Computed values

When the band of the wag of AsH2 bonded to Ge (one mode per cell) at the reacting site after the step AsH3(g) → AsH2* + H* (at neighbouring atoms of two dimers in one row (bare Ge and bare Ge)) on clean Si(001)-2×1 (2.4 nm² cell) is calculated with r2SCAN+rVV10 (remark: not checked against measurements; this method's intensities are noisy on Si and Ge, and weak ones by twofold or more; the product may have lower forms), the per-cell infrared absorption intensity for light polarized normal to the surface is 4.8 km/mol.
We ran r2SCAN+rVV10 on the band of the antisymmetric deformation of CH3 bonded to N (the higher in wavenumber of 2 such; 2 modes per cell) at the reacting site after the step O-H* + O-Hf(NEtMe)3* → (O)2Hf(NEtMe)2* + HNEtMe (earlier: Hf(NEtMe)4 binds at O-H and loses NEtMe as HNEtMe) on amorphous SiO2 slab bearing 4.1 OH per square nanometer of surface (1.5 nm² cell) (remark: not checked against measurements; one small patch, and a learned potential made the glass; the product may have lower forms) and found that its per-cell infrared absorption intensity for light polarized normal to the surface is 6.4 km/mol.